Computed values

1. InAs, uniaxially strained by +1.5% along [111], zero transverse strain: GFN1-xTB (tight binding) strain energy per atom 1.524 meV/atom, uniaxial stress σ (positive in tension) 1.162 GPa
2. tetragonal ordered Cd₀.₅Zn₀.₅Cl₂ [I4̄], biaxially strained by -1.5% in the (100) plane: PET-MAD-S 1.6 (machine-learned potential) strain energy per atom 0.551 meV/atom, mean in-plane stress σ_∥ (positive = tensile) -0.221 GPa
3. tetragonal Sr₂TiSnO₆ [I4/m], +2% [001] uniaxial strain: DFT-PBE strain energy per atom 3.265 meV/atom, uniaxial stress σ (positive in tension) 4.077 GPa
4. TiMoS4 [P-6m2], +2.25% shear strain between [11-20] and [1-100]: PBE+D3(BJ) strain energy per atom 1.733 meV/atom, shear component of the stress tensor 1.444 GPa
5. rhombohedral Zn₂AsI [R3m], biaxially strained by +1% in the (0001) plane: WC strain energy per atom 1.901 meV/atom, mean in-plane stress σ_∥ (positive = tensile) 1.131 GPa
6. monoclinic In₂GaAlO₆ [Cm], biaxially strained by -1.2% in the (100) plane: DFT-PBEsol strain energy per atom 2.266 meV/atom, mean in-plane stress σ_∥ (positive = tensile) -2.421 GPa
7. tetragonal Al₃PAs₂ [I4̄m2], uniaxially strained by -2.25% along [100], zero transverse strain: DFT-PBE strain energy per atom 5.042 meV/atom, uniaxial stress σ (positive in tension) -3.233 GPa
8. tetragonal Cu₂ZnSnS₄ [I4̄2m], +2.25% shear deformation between [110] and [001]: PET-OMAD-S (machine-learned potential) strain energy per atom 1.269 meV/atom, shear component of the stress tensor 0.913 GPa
9. double perovskite Ba₂MgWO₆ [Fm3̄m], biaxially strained by +1.6% in the (001) plane: optB88-vdW strain energy per atom 4.829 meV/atom, mean in-plane stress σ_∥ (positive = tensile) 3.460 GPa
10. PtS₂, two-dimensional structure, in-plane strain: +2.4%, biaxial: DFT-PBE strain energy per atom 13.91 meV/atom, mean in-plane stress (σ_xx + σ_yy)/2 (negative in compression) 2.475 N/m
11. monoclinic ordered Sn₀.₂₅Si₀.₇₅O₂ [C2/m], +1.5% shear deformation between [100] and [010]: rigid-ion Morse (force field) strain energy per atom 0.847 meV/atom, shear component of the stress tensor 1.962 GPa
12. triclinic NaHZnP₂O₇ [P1̄], -1.5% [100] uniaxial strain: SevenNet-l3i5 (machine-learned potential) strain energy per atom 0.511 meV/atom, uniaxial stress σ (positive in tension) -0.982 GPa
13. orthorhombic CsNbWO₆ [Imma], biaxially strained by +3% in the (100) plane: DFT-PBEsol strain energy per atom 21.56 meV/atom, mean in-plane stress σ_∥ (positive = tensile) 7.470 GPa
14. CdZnSSe [Pmm2], +1.5% biaxial strain in the (100) plane: DFT-r2SCAN strain energy per atom 3.715 meV/atom, mean in-plane stress σ_∥ (positive = tensile) 1.648 GPa
15. SnWO5 [Pm], -1.6% biaxial strain in the (001) plane: DFT-r2SCAN strain energy per atom 6.085 meV/atom, mean in-plane stress σ_∥ (positive = tensile) -4.681 GPa
16. monoclinic MgZn₅O₆ [Cm], biaxially strained by +0.8% in the (001) plane: rigid-ion Morse (force field) strain energy per atom 0.779 meV/atom, mean in-plane stress σ_∥ (positive = tensile) 1.304 GPa
17. tetragonal CaSn₂ZnO₄ [I4mm], biaxially strained by +2% in the (001) plane: PBE+D3(BJ) (remark: doubtful) strain energy per atom 4.914 meV/atom
18. trigonal Ga₄Al₂P₃As₃ [P3m1], +1% [112̄0] uniaxial strain: GFN1-xTB (tight binding) strain energy per atom 0.591 meV/atom, uniaxial stress σ (positive in tension) 0.866 GPa
19. orthorhombic In₂Ga₂SeTe₃ [Fmm2], biaxially strained by +2.4% in the (001) plane: DFT-PBEsol strain energy per atom 5.869 meV/atom, mean in-plane stress σ_∥ (positive = tensile) 1.462 GPa
20. tetragonal AlCu [P4/mmm], biaxially strained by +2% in the (110) plane: PET-OMAD-S (machine-learned potential) (remark: doubtful: it relaxed to a cell whose proportions differ from the given one's by over 8%) strain energy per atom 6.923 meV/atom, mean in-plane stress σ_∥ (positive = tensile) 4.012 GPa
21. antiperovskite Co₃InN, +2% [111] uniaxial strain: SevenNet-l3i5 (machine-learned potential) strain energy per atom 1.312 meV/atom, uniaxial stress σ (positive in tension) 1.850 GPa
22. cubic K₃TeF [Pm3̄m], biaxially strained by -2.4% in the (001) plane: PBE+D3 (remark: doubtful) strain energy per atom 5.662 meV/atom, mean in-plane stress σ_∥ (positive = tensile) -1.391 GPa
23. rhombohedral Ti₅C₂N₃ [R3̄m], biaxially strained by +2% in the (0001) plane: GFN1-xTB (tight binding) strain energy per atom 10.60 meV/atom, mean in-plane stress σ_∥ (positive = tensile) 8.146 GPa
24. orthorhombic Co₂Ge [Pnma], uniaxially strained by -2.25% along [100], zero transverse strain: PET-OMat-S (machine-learned potential) strain energy per atom 5.470 meV/atom, uniaxial stress σ (positive in tension) -7.027 GPa
25. tetragonal NiAgCu₂ [I4̄m2], +2.4% [110] uniaxial strain: PET-MAD-S 1.6 (machine-learned potential) strain energy per atom 2.917 meV/atom, uniaxial stress σ (positive in tension) 3.011 GPa
26. trigonal Te [P3₁21], -2% [112̄0] uniaxial strain: DFT (LDA) strain energy per atom 1.762 meV/atom, uniaxial stress σ (positive in tension) -0.802 GPa
27. GeSi2O6 [C2], +2.4% uniaxial strain along [100], other dimensions held: rigid-ion Morse (force field) strain energy per atom 1.781 meV/atom, uniaxial stress σ (positive in tension) 1.798 GPa
28. 10H-SiC [P3m1], biaxially strained by +3.6% in the (0001) plane: MEAM (force field) strain energy per atom 47.87 meV/atom, mean in-plane stress σ_∥ (positive = tensile) 19.21 GPa
29. monoclinic ordered Si₀.₅Ge₀.₂₅Sn₀.₂₅ [Cm], biaxially strained by -1% in the (001) plane: SevenNet-0 (machine-learned potential) strain energy per atom 1.477 meV/atom, mean in-plane stress σ_∥ (positive = tensile) -0.975 GPa
30. orthorhombic ordered Sn₀.₅Ge₀.₅O₂ [Cmmm], +1.6% [100] uniaxial strain: DFT (LDA) strain energy per atom 3.043 meV/atom, uniaxial stress σ (positive in tension) 6.040 GPa
31. trigonal PbVCO [P3m1], +2.25% shear deformation between [11̄00] and [0001]: MACE-MPA-0 (machine-learned potential) strain energy per atom 0.131 meV/atom, shear component of the stress tensor 0.094 GPa
32. hexagonal ordered W₀.₅Mo₀.₅S₂ [P6̄m2], (0001) biaxial strain, ε_∥ = +4.5%, ε_⊥ = 0: PBE+D3(BJ) strain energy per atom 58.53 meV/atom, mean in-plane stress σ_∥ (positive = tensile) 11.19 GPa